First-principles data

pyrite-type MgSe2 (Pa-3) / r2SCAN / electron density-of-states effective mass 3.1 m₀ / N_C (300 K) 1.4e+20 cm⁻³ / energy distance from the lowest conduction band to the next 0.17 eV / effective hole mass 0.86 m₀ / hole DOS effective mass 3.9 m₀ / effective DOS N_v (T = 300 K) 1.9e+20 cm⁻³
SrPbGeO5 (C2/c) / r2SCAN / electron density-of-states effective mass 0.40 m₀ / N_C (300 K) 6.3e+18 cm⁻³ / energy distance from the lowest conduction band to the next 2.49 eV / effective hole mass 2.2 m₀ / hole DOS effective mass 5.4 m₀ / effective DOS N_v (T = 300 K) 3.2e+20 cm⁻³
Cs6InAs3 (P2_1/m) / r2SCAN+rVV10 / electron density-of-states effective mass 0.31 m₀ / N_C (300 K) 4.3e+18 cm⁻³ / energy distance from the lowest conduction band to the next 0.47 eV / effective hole mass 3.6 m₀ / hole DOS effective mass 4.3 m₀ / effective DOS N_v (T = 300 K) 2.2e+20 cm⁻³
MgReF6 (R-3) / r2SCAN / electron density-of-states effective mass 34 m₀ / N_C (300 K) 5e+21 cm⁻³ / separation between the lowest conduction band and the next one of the same spin 0.00 eV / spin splitting between the conduction band edges 1.62 eV / effective hole mass 12 m₀ / hole DOS effective mass 12 m₀
Rb3Pm2TmTe6 (C2/m) / r2SCAN+rVV10 / electron density-of-states effective mass 1.3 m₀ / N_C (300 K) 3.9e+19 cm⁻³ / energy distance from the lowest conduction band to the next 0.19 eV / effective hole mass 0.54 m₀ / hole DOS effective mass 1.0 m₀ / effective DOS N_v (T = 300 K) 2.6e+19 cm⁻³
Rb2AcUTe4 (P2/m) / r2SCAN+rVV10 / electron density-of-states effective mass 0.46 m₀ / N_C (300 K) 7.8e+18 cm⁻³ / separation between the lowest conduction band and the next one of the same spin 0.03 eV / spin splitting between the conduction band edges 0.24 eV / effective hole mass 4.6 m₀ / hole DOS effective mass 2.6 m₀
NaLa2OsO6 (P2_1/c) / r2SCAN / electron density-of-states effective mass 6.4 m₀ / N_C (300 K) 4.1e+20 cm⁻³ / separation between the lowest conduction band and the next one of the same spin 0.04 eV / effective hole mass 4.2 m₀ / hole DOS effective mass 4.2 m₀ / effective DOS N_v (T = 300 K) 2.1e+20 cm⁻³
CaCo(AsO4)F (C2/c) / r2SCAN+U / electron density-of-states effective mass 0.48 m₀ / N_C (300 K) 8.3e+18 cm⁻³ / separation between the lowest conduction band and the next one of the same spin 0.23 eV / effective hole mass 12 m₀ / hole DOS effective mass 18 m₀ / effective DOS N_v (T = 300 K) 1.9e+21 cm⁻³
CsPrW2O8 (C2/c) / r2SCAN / electron density-of-states effective mass 5.7 m₀ / N_C (300 K) 3.4e+20 cm⁻³ / energy distance from the lowest conduction band to the next 0.06 eV / effective hole mass 3.6 m₀ / hole DOS effective mass 4.4 m₀ / effective DOS N_v (T = 300 K) 2.3e+20 cm⁻³
Ba4AsNI2 (P2/m) / r2SCAN+rVV10 / electron density-of-states effective mass 0.62 m₀ / N_C (300 K) 1.2e+19 cm⁻³ / energy distance from the lowest conduction band to the next 0.94 eV / effective hole mass 4.6 m₀ / hole DOS effective mass 5.8 m₀ / effective DOS N_v (T = 300 K) 3.5e+20 cm⁻³
BaAg2TiO4 (I222) / r2SCAN / electron density-of-states effective mass 0.73 m₀ / N_C (300 K) 1.6e+19 cm⁻³ / energy distance from the lowest conduction band to the next 1.90 eV / effective hole mass 1.1 m₀ / hole DOS effective mass 1.1 m₀ / effective DOS N_v (T = 300 K) 3e+19 cm⁻³
C24H26N4S2 (P-1) / r2SCAN+rVV10 / electron density-of-states effective mass 5.6 m₀ / N_C (300 K) 3.3e+20 cm⁻³ / energy distance from the lowest conduction band to the next 1.04 eV / effective hole mass 13 m₀ / hole DOS effective mass 11 m₀ / effective DOS N_v (T = 300 K) 9.1e+20 cm⁻³